CuAlTe2 (I-42d), elements: metals
functional: PBEsol
minimum anti-site pair energy: 0.88 eV

CsAlS3 (P21/c)
functional: r²SCAN+rVV10
elongation of the equilibrium crystal habit: 3
flatness of the crystal's equilibrium form: 1.07
surface area fraction of the dominant form on the equilibrium crystal shape: 49 %
weighted surface energy γ̄ (Wulff shape): 0.27 J m-2
formation energy ΔE_f for a 5 nm crystallite: -1.157 eV atom⁻¹
Wulff shape sphericity Ψ: 0.80

Gd₂CoGe₂ (C2/m, No. 12)
functional: r²SCAN
average energy of a set of vacancies: 1.84 eV

SrO₃ (Aea2, No. 41), Rb substitutional on Sr (Rb_{Sr})
functional: the study of a defect (r²SCAN, against HSE06's band edges, with one trapped carrier's self-interaction removed)
defect formation energy at mid-gap under the most favorable growth conditions: -0.17 eV

Sc₃Ni₆Sn₅ (Immm, No. 71)
functional: r²SCAN
ρ: 7.59 g/cm3
E_compound − E_competing phases: 67 meV atom⁻¹
cohesive energy: 4.47 eV atom⁻¹
electronic density of states at the Fermi level N(E_F): 0.79 per eV per atom

sulvanite Cu3NbS4 (P-43m)
functional: HSE06 with spin-orbit coupling where it matters, averaged at 300 K, over all directions
average effective mass of holes with the HSE06 hybrid functional: 0.95 m0

KMgAsO₄ (Pc, No. 7)
functional: r²SCAN
net magnetization: 0.0 μB per atom

Rb3Bi2I6Br3 (P-3m1)
functional: HSE06
theoretical direct band gap: 2.57 eV
theoretical band-gap energy (incl. SOC): 1.77 eV